compound & symmetry & theory & result \\
\hline
Sc2Mn3Ni & P63/mmc & r²SCAN & bulk modulus K 80 GPa \\
monoclinic Ca2 In3 Ir2 Mg1 & No. 8 & r²SCAN & bulk modulus K 68 GPa \\
cubic Ga12 Lu4 Pd1 & No. 229 & r²SCAN & Ga 4s PDOS per atom integrated over occupied states 1.0; E_F-referenced center of mass of the occupied Ga 4s partial DOS -6.62 eV; Ga 4p PDOS per atom integrated over occupied states 2.0; E_F-referenced center of mass of the occupied Ga 4p partial DOS -3.78 eV \\
tetragonal Ba1 Ga1 Ru1 Zn2 & No. 123 & r²SCAN & Ba 5d partial density of states at the Fermi level per eV per Ba atom 0.38; Ru 4d partial density of states at the Fermi level per eV per Ru atom 0.45; Zn 3d partial density of states at the Fermi level per eV per Zn atom 0.011; Ga 4s partial density of states at the Fermi level per eV per Ga atom 0.022; Ga 4p partial density of states at the Fermi level per eV per Ga atom 0.52 \\
monoclinic Ac2 Na1 Nb1 O6 & No. 14 & r²SCAN & b-axis hole mass m_h,b 3.3 mₑ; m_h at 3° to [001] 3.6 mₑ; hole effective mass m_h* at 3° from the (100) normal 11 mₑ \\
monoclinic Bi1 Na2 Se4 Sm1 & No. 10 & r2SCAN+rVV10 & E_form -1.42 eV atom⁻¹ \\
Mg3Cu2AgIn3 & P-62m & r²SCAN & mean net atomic charge of Mg from Bader analysis 1.54 e; mean net atomic charge of Cu from Bader analysis -0.77 e; mean net atomic charge of Ag from Bader analysis -1.67 e; mean net atomic charge of In from Bader analysis -0.47 e \\
LaAl2Ge2 & P-3m1 & r²SCAN & average QTAIM atomic volume of La 23.6 Å³; average QTAIM atomic volume of Al 10.0 Å³; average QTAIM atomic volume of Ge 34.5 Å³ \\